rev-vdW-DF2 gives PbCr2SiO6 [P4mm] a net magnetic moment μ of 0.40 μB/atom.
GGA-PBE predicts that Hf₃V₆W₄As [P6₃/mmc, hexagonal] has a net magnetic moment μ of 0.00 μB/atom.